Simulation summary

Crystal	Space group	Case	Functional	Remark	Surface energy σ [J m⁻²]
PdTiP(001) surface	Pnma, #62	10.9 Å film	SevenNet-l3i5 (machine-learned potential)	-	1.22
GdCrO4	I41/amd	(110) surface, 10.1 Å film	MACE-MPA-0 (machine-learned potential)	-	0.72
NbZrHf2N4(11-20) surface	R-3m, #166	6.3 Å film	DFT (r2SCAN)	-	2.72
NiCo3(001) surface	Pmmn, #59	12.8 Å film	r2SCAN+rVV10	-	2.77
YRhBi2	P4/nmm	(100) surface, 6.8 Å film	DFT-PBEsol	-	0.85
InHf2N(11-20) surface	R3m, #160	4.8 Å film	DFT (r2SCAN)	-	1.78
HgNa2K2As2(0001) surface	R-3m, #166	9.4 Å film	DFT (LDA)	doubtful: it includes the strain energy of another functional's geometry	0.17
Ag3CuAl3	I4mm	(110) surface, 8.4 Å film	r2SCAN+rVV10	-	1.20
ZnIr3Fe2(101) surface	P4/mmm, #123	10.4 Å film	MACE-MPA-0 (machine-learned potential)	-	2.24
MnSmSi(100) surface	P4/nmm, #129	5.9 Å film	PBEsol+SOC	-	1.46
ZnAg3Y4(110) surface	P4/mmm, #123	7.5 Å film	hybrid DFT (HSE06)	doubtful: it includes the strain energy of another functional's geometry	1.10
Al4InAs3Sb2(100) surface	Imm2, #44	8.4 Å film	DFT (r2SCAN)	-	0.68